Within PBEsol + Landauer transport, interstitial C at the asymmetric 53° grain boundary (12 -10 -2 3)/(-4 -6 10 13) in hcp Ru (site ranked 1 of 123 from the most stable by a learned potential, 0.77 solute atoms per nm²) (remark: the same calculation in r2SCAN missed its lab check on pure metals' clean boundaries) is found to have a solute contribution to the specific grain boundary resistance of -0.005 fΩ m², an area-normalized resistance of 0.782 fΩ m², an average reflection probability of electrons arriving from the (12 -10 -2 3) grain of 51.6 %, an average reflection probability of electrons arriving from the (-4 -6 10 13) grain of 58.9 % and a Landauer conductance divided by cross-sectional area of 0.7062 ×10¹⁵ S/m².

Within PBEsol + Landauer transport, interstitial F solute at the asymmetric 52.2° Σ75 (3 -4 0)/(2 -11 10) boundary in fcc Cu (rank 3 among 62 sites, lowest MLIP energy first, solute density 1.04 nm⁻²) (remark: the same calculation in r2SCAN missed its lab check on pure metals' clean boundaries; may depend on the cell's size) is found to have a solute contribution to the specific grain boundary resistance of 0.074 fΩ m², an area-normalized resistance of 0.269 fΩ m², an average electron reflection coefficient of 23.9 % and a Landauer conductance divided by cross-sectional area of 0.8892 ×10¹⁵ S/m².

Within LAK + Landauer transport, O_i at the Σ3 (111)[1-10] STGB in CsCl-type NiAl (1.76 solutes per nm² of boundary) (remark: the same calculation in r2SCAN missed its lab check on pure metals' clean boundaries; may not be converged) is found to have a solute contribution to the specific grain boundary resistance of 0.12 fΩ m², an area-normalized resistance of 0.838 fΩ m², an average electron reflection coefficient of 47.5 % and a Landauer conductance divided by cross-sectional area of 0.5665 ×10¹⁵ S/m².

the Ru-containing Σ = 17 (530)[001] symmetrical tilt boundary in BCC Mo (substitutional at Mo site, 1.15 solute atoms/nm²) was studied in PBEsol + Landauer transport (remark: the same calculation in r2SCAN missed its lab check on pure metals' clean boundaries; may not be converged), where its solute contribution to the specific grain boundary resistance equals -0.044 fΩ m², its area-normalized resistance equals 0.767 fΩ m², its average electron reflection coefficient equals 48.7 % and its Landauer conductance divided by cross-sectional area equals 0.6346 ×10¹⁵ S/m².

Al at the Σ3 (112)[1-10] symmetric tilt grain boundary in fcc Ir (substituting for Ir, 5.52 solute atoms per nm²) was studied in r2SCAN + Landauer transport (remark: this method missed its lab check on pure metals' clean boundaries; may not be converged), where its solute contribution to the specific grain boundary resistance equals 0.197 fΩ m², its area-normalized resistance equals 0.771 fΩ m², its average electron reflection coefficient equals 60.6 % and its Landauer conductance divided by cross-sectional area equals 0.7862 ×10¹⁵ S/m².

interstitial O solute at the asymmetric 52.2° Σ75 (3 -4 0)/(2 -11 10) boundary in fcc Rh (rank 84 among 164 sites, lowest MLIP energy first, solute density 0.92 nm⁻²) was studied in r2SCAN + Landauer transport (remark: this method missed its lab check on pure metals' clean boundaries), where its solute contribution to the specific grain boundary resistance equals 0.037 fΩ m², its area-normalized resistance equals 0.451 fΩ m², its 1 − T̄ for electrons incident from the (3 -4 0) grain (T̄ = mean transmission probability) equals 51.4 %, its 1 − T̄ for electrons incident from the (2 -11 10) grain (T̄ = mean transmission probability) equals 51.0 % and its Landauer conductance divided by cross-sectional area equals 1.136 ×10¹⁵ S/m².

substitutional Si on Ti sites at the (011) twin boundary in C54 TiSi2 (0.88 nm⁻² solute, setting a < b < c) was studied in LAK + Landauer transport (remark: the same calculation in r2SCAN missed its lab check on pure metals' clean boundaries; may not be converged), where its solute contribution to the specific grain boundary resistance equals 0.182 fΩ m², its area-normalized resistance equals 0.996 fΩ m², its average electron reflection coefficient equals 38.0 % and its Landauer conductance divided by cross-sectional area equals 0.3816 ×10¹⁵ S/m².

Mn substituting for Al at the Σ3 (112)[1-10] symmetric tilt grain boundary in CsCl-type RuAl (2.29 solutes per nm² of boundary) was studied in r2SCAN + Landauer transport (remark: this method missed its lab check on pure metals' clean boundaries; what a magnetic solute adds depends strongly on the functional; the functionals differ on the solute's moment; may not be converged), where its solute contribution to the specific grain boundary resistance equals 0.252 fΩ m², its area-normalized resistance equals 0.907 fΩ m², its average electron reflection coefficient equals 55.4 % and its Landauer conductance divided by cross-sectional area equals 0.6105 ×10¹⁵ S/m².

Within r2SCAN + Landauer transport, substitutional Al (Si site) at the (110) twin boundary of NiSi in the MnP structure (2.94 solutes per nm² of boundary) (remark: this method missed its lab check on pure metals' clean boundaries; may not be converged) is found to have a solute contribution to the specific grain boundary resistance of 0.1 fΩ m², an area-normalized resistance of 1.27 fΩ m², an average electron reflection coefficient of 43.5 % and a Landauer conductance divided by cross-sectional area of 0.3420 ×10¹⁵ S/m².